First-principles data

bismuth gallium fluoride (Bi5GaF6) (R32) by HSE06 -> calculated minimum vertical gap between the valence and conduction bands 1.55 eV
ScSnSbO6 (P42nm) by r2SCAN -> magnetic moment per atom 0.00 μ_B/atom